SnGe2SeTe2 (space group P3m1); SCAN+rVV10; enthalpy of formation: -0.15 eV atom⁻¹
Hf5Cr (space group P4/mmm); r2SCAN meta-GGA; enthalpy of formation: 0.12 eV atom⁻¹
AgZr2Sn (space group I4/mmm); DFT (PBEsol); enthalpy of formation: -0.39 eV atom⁻¹
Ta2Ti3Ir (space group R-3m); DFT-LDA (remark: doubtful: it includes the strain energy of another functional's geometry); enthalpy of formation: -0.33 eV atom⁻¹
HfPtS2Se2 (space group P-3m1); HSE06+D3(BJ); enthalpy of formation: -1.16 eV atom⁻¹
HfTiGe2C4 (space group P3m1); PET-MAD-S 1.6+D3(BJ) (machine-learned potential); enthalpy of formation: 0.11 eV atom⁻¹
HfPdAgAl (space group F-43m); DFT (PBEsol); enthalpy of formation: -0.50 eV atom⁻¹
V8Rh (space group I4/mmm); PET-OMat-S (machine-learned potential); enthalpy of formation: -0.17 eV atom⁻¹
zinc metasilicate ilmenite; rev-vdW-DF2; enthalpy of formation: -2.33 eV atom⁻¹; vs measured: ZnSiO3 (phase not stated): formation enthalpy -1260 kJ/mol (298 K)
K4CdAs2 (space group R-3m); r2SCAN+rVV10; enthalpy of formation: -0.53 eV atom⁻¹
KNaAu2Te2 (space group Amm2); vdW-DF; enthalpy of formation: -0.59 eV atom⁻¹
Cr2Ta2C3 (space group C2/m); r2SCAN+rVV10; enthalpy of formation: -0.43 eV atom⁻¹